DFT results

Task: estimate the rev-vdW-DF2 result for CH3CHCH adsorbed on Mo(111).
Answer: closest C(ads)–Mo(surf) contact 2.15 Å, closest H(ads)–Mo(surf) contact 2.12 Å, longest C-H bond length in the adsorbate 1.15 Å and max. C-C bond length (adsorbate) 1.52 Å

Task: estimate the rev-vdW-DF2 result for CHOH surface species on a Mo$_5$Si$_3$(110) slab with silicon termination.
Answer: closest C(ads)–Mo(surf) contact 2.12 Å, closest O(ads)–Si(surf) contact 1.91 Å, d_C–H of the adsorbed species 1.10 Å, d_C–O of the adsorbed species 1.56 Å and d_O–H of the adsorbed species 0.99 Å

Task: estimate the r2SCAN+rVV10 result for adsorbed CF$_2$ on an isolated S-deficient MoS$_2$ monolayer, one out of every 16 upper-face S atoms being absent (coverage 0.72 per nm², intact).
Answer: shortest bond length between an C atom of the adsorbate and an Mo atom of the surface 2.21 Å, shortest bond length between an F atom of the adsorbate and an Mo atom of the surface 2.20 Å and largest change in carbon-fluorine bond length on adsorption 0.129 Å

Task: estimate the vdW-DF2 result for 1,3-dimethylimidazol-2-ylidene adsorbed on bare β-Mo2N(001) (coverage 0.69 per nm², intact) (remark: the surface is metastable, as it has a lower form).
Answer: shortest bond length between an C atom of the adsorbate and an Mo atom of the surface 2.07 Å

Task: estimate the rev-vdW-DF2 result for COH surface species on a Mo$_3$Si(110) slab with silicon termination.
Answer: closest C(ads)–Mo(surf) contact 2.12 Å, closest C(ads)–Si(surf) contact 2.31 Å, d_C–O of the adsorbed species 1.36 Å and d_O–H of the adsorbed species 0.98 Å